{"compound": "reconstructed fluorinated wurtzite ZnO(10-10) surface bearing F, after adsorption of 3.0 HF molecules per nm²", "system": "1.34 nm² slab cell", "method": "r²SCAN+rVV10", "remark": "a rebuilt layer, which a real surface needn't reach", "number of broken back bonds in the cell": 23}
{"compound": "initially bare CoSi2(111), ending in a Si-Co-Si trilayer, after adsorbing 16.4 N per nm²", "system": "1.10 nm² cell", "method": "r²SCAN+rVV10", "remark": "a rebuilt layer, which a real surface needn't reach; r2SCAN+rVV10's magnetism here may be an artefact", "number of broken back bonds in the cell": 53}